Simulation summary

compound & symmetry & system & functional & remark & result \\
\hline
tetragonal Os$_4$Pd$_5$ & No. 139 & - & r2SCAN+rVV10 & - & density of states within about 0.2 eV of the Fermi level 1.041 states/eV per atom \\
tetragonal HgIr$_4$Tl$_3$ & No. 123 & - & hybrid DFT (HSE06) & doubtful & density of states within about 0.2 eV of the Fermi level 0.297 states/eV per atom \\
AuCu3-type Sn$_3$Y & - & - & DFT (LDA) & doubtful & density of states within about 0.2 eV of the Fermi level 0.474 states/eV per atom \\
monoclinic In$_3$S$_4$ & No. 12 & - & DFT (r2SCAN) & - & density of states within about 0.2 eV of the Fermi level 0.179 states/eV per atom \\
tetragonal CuInSn & No. 99 & - & WC & - & density of states within about 0.2 eV of the Fermi level 0.414 states/eV per atom \\
monoclinic Ba$_5$Mg & No. 12 & - & hybrid DFT (HSE06) & - & density of states within about 0.2 eV of the Fermi level 1.306 states/eV per atom; shear modulus (Hill average) 6.54 GPa; Young's modulus (Hill average) 15.75 GPa; Poisson's ratio (Hill average) 0.205; longitudinal speed of sound in a polycrystal 2.300 km/s; transverse speed of sound in a polycrystal 1.401 km/s \\
tetragonal lithium thioantimonate (Li$_3$SbS$_4$) & No. 139 & under 1.5 GPa & hybrid DFT (HSE06) & doubtful: the average over energy may be far from the value at the Fermi level itself, and can even change the other way & density of states within about 0.2 eV of the Fermi level 0.222 states/eV per atom \\
Ti2MgHfP2 & No. 107 & - & DFT-PBEsol & doubtful: the average over energy may be far from the value at the Fermi level itself, and can even change the other way & density of states within about 0.2 eV of the Fermi level 0.922 states/eV per atom \\